Computed values

Pd₆In₃Sn₅ intermetallic (space group Cm, #8) by r2SCAN → average distance d_avg from In to the 6 nearest atoms 2.830 Å, average distance d_avg from Sn to the 6 nearest atoms 2.810 Å
BaRh3Ge2 (space group P6/mmm), La substituting for Ba, 1 in 6 by r2SCAN → unit cell dimension a 5.835 Å, lattice parameter c 3.693 Å, avg. dopant–NN distance (20 neighbors) 3.422 Å, change in cell volume per atom -0.777 %
lithium copper silver oxide Li₁₀CuAgO₈ (space group C2/m, #12) by PBEsol+U+D3(BJ) (remark: doubtful: it includes the strain energy of another functional's geometry) → mixing enthalpy with respect to C2/m Li₅CuO₄ and C2/m Li₅AgO₄ 3.427 meV/atom
NaBH₃ (space group P-1, #2) by r2SCAN → formation energy -0.36 eV per atom
Sr₂Sb₂Te (space group I4/mmm, #139) by SevenNet-0 (machine-learned potential) → bulk modulus 32 GPa
Sc₄Cu₃AuGa₄ intermetallic (space group Pm, #6) by LDA → DOS within ~0.4 eV of EF 0.597 states/eV per atom
titanium nitride Ti₄N₃ (space group R-3m, #166), (11-20) surface plane, film 5.9 angstroms in thickness by HSE06 → work function 3.03 eV
Zr4Mn (space group I4/m), (110) surface, 11.0 Å film by vdW-DF-C09 → work function 2.99 eV
InSnSb (space group P3m1) by SevenNet-l3i5 (machine-learned potential) → elastic constant C44 16.14 GPa, νH 0.340, polycrystalline longitudinal sound velocity 2.615 km/s, vt (polycrystal) 1.289 km/s, θD^el 137.3 K
Ti₅Ga₃ intermetallic (space group I4/mcm, #140), (101) surface plane, film 8.9 angstroms in thickness by HSE06 → calculated bandgap energy 0.00 eV
Mg3Pt12Ag (space group P4/mmm) by optB88-vdW → DOS within ~0.4 eV of EF 0.779 states/eV per atom
strontium calcium oxide SrCa₅O₆ (space group C2/m, #12), (010) surface plane, film 10.3 angstroms in thickness by rigid-ion Morse (force field) → E_surf 1.49 J m-2
HfPt₄Se₉Te (space group P3m1, #156), neutral Pt vacancy (site 4 of 4), periodic cell with 45 atoms by rev-vdW-DF2 → DOS within ~0.4 eV of EF 0.330 states/eV per atom
Pt₂Sn₃ intermetallic (space group R-3c, #167) by r2SCAN → unit cell dimension a 6.830 Å, lattice parameter c 17.03 Å
barium copper cadmium sulfide Ba₂Cu₂Cd₂S₅ (space group C2/m, #12), (100) surface plane, film 13.2 angstroms in thickness by HISS+SOC → ionization energy 4.71 eV
Y₄Nb₂Ir₈GaSi₅ (space group C2, #5), small pair separation by HSE06 (remark: doubtful: it includes the strain energy of another functional's geometry) → pairwise interaction energy ΔE_int (positive = repulsive) 0.095 eV
MnFe₅PdNi₃ intermetallic (space group P4mm, #99), Al substitutional on Ni (site 2 of 3), doped with 6.67% aluminum by SOGGA → DOS within ~0.4 eV of EF 0.976 states/eV per atom, degree of spin polarisation around EF -32.13 %, M_tot per cell 93.23 μB, maximum spin magnetic moment on a single atom 3.011 μB
barium tin germanide Ba₅SnGe₂ (space group Fmmm, #69), Cu substitutional on Ge, 1 in every 8 substituted by PBEsol (remark: doubtful: two programs disagree under PBEsol) → M_tot per cell 1.123 μB
CsVSSe₂ (space group P-1, #2), (100) surface plane, film 10.9 angstroms in thickness by HSE06 → maximum spin magnetic moment on a single atom 1.427 μB
calcium yttrium silver sulfide CaYAgS₃ (space group P2₁/m, #11), (100) surface plane, film 14.6 angstroms in thickness by HSE06 → EA 4.19 eV
BaZnOS (barium zinc oxysulfide) (space group Pca2₁, #29), neutral Ba vacancy, periodic cell with 32 atoms by SOGGA → M_tot per cell 2 μB, maximum spin magnetic moment on a single atom 0.340 μB
Ni₂B (dinickel boride) (space group Pnma, #62), (001) surface plane, film 9.3 angstroms in thickness by LDA (remark: doubtful: it includes the strain energy of another functional's geometry) → E_surf 2.61 J m-2
magnesium ruthenium cobalt silicide MgRuCoSi (space group F-43m, #216), (110) surface plane, film 10.3 angstroms in thickness by PBEsol → E_surf 1.92 J m-2
Ir₂O₂F₃, thin film exposing the (001) face, film thickness ~11 Å, plane indexed on the ordered lattice by HSE06 → work function 6.36 eV